CoPtZn₂ (Fm3̄m) by r²SCAN → unit-cell edge length a 5.898 angstrom, crystallographic density D_x 12.45 g/cc, ⟨d_NN⟩ 2.554 angstrom, shortest interatomic distance d_min 2.554 angstrom
ordered Sn₀.₂₅Si₀.₂₅Ge₀.₅ (Pmc2₁) by r²SCAN → unit-cell edge length a 4.123 angstrom, cell parameter along the b axis 8.273 angstrom, unit-cell parameter c 11.63 angstrom
orthorhombic CuLa₂O₄, Fe substituting for Cu (FeCu), 1 out of 4 by r²SCAN → unit-cell edge length a 5.346 angstrom, cell parameter along the b axis 12.99 angstrom, unit-cell parameter c 5.555 angstrom, average of the 4 shortest interatomic distances from the doping site 1.940 angstrom, change in average atomic volume 1.241 %
Pt3Al (P4/mbm), Ga substituting for Al, 1 in 8 by r²SCAN → unit-cell edge length a 5.475 angstrom, unit-cell parameter c 7.886 angstrom, average of the 10 shortest interatomic distances from the doping site 2.693 angstrom, change in average atomic volume 0.182 %